Simulation summary

## AlCCrTi (space group P-6m2, no. 187), (11-20) facet, film 5.8 angstroms in thickness
LDA results
electronic DOS in a window of about ±0.2 eV centered on the Fermi energy: 0.636 states/eV per atom

## Au2BaMgZn2 (space group P-3m1, no. 164), (10-10) facet, film 7.8 angstroms in thickness
HSE results
electronic DOS in a window of about ±0.2 eV centered on the Fermi energy: 0.401 states/eV per atom

## HfIrMoZr (space group F-43m, no. 216), (110) facet, film 9.2 angstroms in thickness
TASK results
electronic DOS in a window of about ±0.2 eV centered on the Fermi energy: 0.947 states/eV per atom

## AgInSn3 (space group C2/m, no. 12), (110) facet, film 12.7 angstroms in thickness
GGA-PBEsol results
electronic DOS in a window of about ±0.2 eV centered on the Fermi energy: 0.475 states/eV per atom

## Pd2Sc3Zn3 (space group P-62m, no. 189)
HSE results
electronic DOS in a window of about ±0.2 eV centered on the Fermi energy: 0.473 states/eV per atom

## Ga2In3PSb4 (space group Imm2, no. 44)
GGA-PBEsol results
electronic DOS in a window of about ±0.2 eV centered on the Fermi energy: 0.042 states/eV per atom

## IrPtRh2 (space group R-3m, no. 166)
r²SCAN+SOC results
electronic DOS in a window of about ±0.2 eV centered on the Fermi energy: 1.240 states/eV per atom
average band velocity magnitude at EF: 4.385 10⁵ m/s

## B2MoNi (space group P21/m, no. 11), (010) facet, film 12.1 angstroms in thickness
HSE results
electronic DOS in a window of about ±0.2 eV centered on the Fermi energy: 0.231 states/eV per atom

## LaMgPdSi2 (space group I-4m2, no. 119)
r²SCAN results
electronic DOS in a window of about ±0.2 eV centered on the Fermi energy: 0.248 states/eV per atom

## N5Ti2Zr3 (space group Immm, no. 71)
HSE12s results
electronic DOS in a window of about ±0.2 eV centered on the Fermi energy: 0.302 states/eV per atom

## Nb2Ru (space group I4/mmm, no. 139), (001) facet, film 9.6 angstroms in thickness
GGA-PBEsol results
electronic DOS in a window of about ±0.2 eV centered on the Fermi energy: 1.509 states/eV per atom

## LaPd4Sn2 (space group P42/mnm, no. 136), (001) facet, film 8.5 angstroms in thickness
HSE results
electronic DOS in a window of about ±0.2 eV centered on the Fermi energy: 0.529 states/eV per atom

## La2O3-type uranium sesquinitride, (0001) facet, film 5.7 angstroms in thickness
rVV10 results
electronic DOS in a window of about ±0.2 eV centered on the Fermi energy: 1.103 states/eV per atom
spin polarization near EF: 99.86 %
maximum spin magnetic moment on a single atom: 1.210 Bohr magnetons

## LaMg2Pt2 (space group I4/mmm, no. 139), (100) facet, film 10.2 angstroms in thickness
N12 results
remark: doubtful
electronic DOS in a window of about ±0.2 eV centered on the Fermi energy: 0.408 states/eV per atom

## C3GeSi3Sn (space group Amm2, no. 38), (010) facet, film 10.3 angstroms in thickness
optPBE-vdW results
remark: doubtful
electronic DOS in a window of about ±0.2 eV centered on the Fermi energy: 0.271 states/eV per atom

## Ni2RuW (space group I-4m2, no. 119), (100) facet, film 5.5 angstroms in thickness
GGA-PBEsol results
electronic DOS in a window of about ±0.2 eV centered on the Fermi energy: 1.280 states/eV per atom

## ScCrAs2 (space group R-3m), (11-20) surface, 7.5 Å film
HSE results
electronic DOS in a window of about ±0.2 eV centered on the Fermi energy: 0.235 states/eV per atom
spin polarization near EF: 26.96 %
maximum spin magnetic moment on a single atom: 3.614 Bohr magnetons

## AuTiZn2 (space group Fm-3m, no. 225)
SG4 results
electronic DOS in a window of about ±0.2 eV centered on the Fermi energy: 0.781 states/eV per atom
average band velocity magnitude at EF: 2.635 10⁵ m/s

## Ga2Ir (space group P-62m, no. 189)
GGA-PBEsol results
electronic DOS in a window of about ±0.2 eV centered on the Fermi energy: 0.309 states/eV per atom
isotropic shear modulus μ (Hill approximation): 56.21 GPa
VRH Young's modulus: 152.4 GPa
elastic stiffness coefficient c11: 280.0 GPa
elastic stiffness coefficient c12: 167.7 GPa
elastic stiffness coefficient c13: 129.9 GPa

## Mo6Ta (space group I4/mmm, no. 139)
MS-PBEl results
electronic DOS in a window of about ±0.2 eV centered on the Fermi energy: 0.473 states/eV per atom

## Au2Ba5Rh (space group Pbam, no. 55), (100) facet, film 9.0 angstroms in thickness
HSE results
electronic DOS in a window of about ±0.2 eV centered on the Fermi energy: 0.684 states/eV per atom

## Au5Cu4, (001) film, about 7 Å thick
LDA results
electronic DOS in a window of about ±0.2 eV centered on the Fermi energy: 0.241 states/eV per atom

## La2PtGa (space group P21/m), (100) surface, 11.4 Å film
GGA-PBEsol results
electronic DOS in a window of about ±0.2 eV centered on the Fermi energy: 1.061 states/eV per atom

## Nb2PdS2Se4 (space group C2/m, no. 12)
r²SCAN+rVV10 results
electronic DOS in a window of about ±0.2 eV centered on the Fermi energy: 0.157 states/eV per atom

## AgHfSc, (001)-oriented film, thickness ≈ 12 Å, indexed as {001} in the underlying tetragonal cell, Y substituted for the outermost Sc
optB86b-vdW results
electronic DOS in a window of about ±0.2 eV centered on the Fermi energy: 1.397 states/eV per atom

## Sc3Ni2Ga (space group P4/mmm), (101) surface, 12.0 Å film
HSE results
electronic DOS in a window of about ±0.2 eV centered on the Fermi energy: 0.398 states/eV per atom

## Li3O4Os (space group C2/m, no. 12)
GGA-PBEsol results
remark: not the ground state
electronic DOS in a window of about ±0.2 eV centered on the Fermi energy: 0.357 states/eV per atom
spin polarization near EF: 52.39 %
maximum spin magnetic moment on a single atom: 1.005 Bohr magnetons

## Au9Ti (space group C2/m, no. 12), (010) facet, film 4.0 angstroms in thickness
r²SCAN results
remark: doubtful
electronic DOS in a window of about ±0.2 eV centered on the Fermi energy: 0.476 states/eV per atom

## Pt2Rh5 (space group I4/mmm, no. 139), (100) facet, film 6.7 angstroms in thickness
BEEF-vdW results
electronic DOS in a window of about ±0.2 eV centered on the Fermi energy: 1.825 states/eV per atom

## Nb5Ru6Pt (space group Immm), (001) surface, 6.3 Å film
HISS results
electronic DOS in a window of about ±0.2 eV centered on the Fermi energy: 0.512 states/eV per atom

## AuBaSn3 (space group I4mm, no. 107), (100) facet, film 5.0 angstroms in thickness
HSE results
electronic DOS in a window of about ±0.2 eV centered on the Fermi energy: 0.567 states/eV per atom

## CuV5 (space group Cmmm, no. 65), (010) facet, film 12.0 angstroms in thickness
r²SCAN results
electronic DOS in a window of about ±0.2 eV centered on the Fermi energy: 1.488 states/eV per atom